## fluorinated m-HfO₂(1̄11) slab with 18.3 F atoms per nm² of surface, surface Hf atom (bonded to 5 F and 2 O, and to C of the adsorbate; 0.8 Å below the adsorbate-free surface's top heavy atom) beside intact adsorbed MgCp2, surface concentration Γ = 0.76 nm⁻²
r²SCAN on r²SCAN+rVV10 geometries results
remark: the surface is metastable, as it has a lower form; partly dissociated, with a bond stretched by over 18%; a bond of the surface opens
Bader charge of Hf (ground state): 2.69 e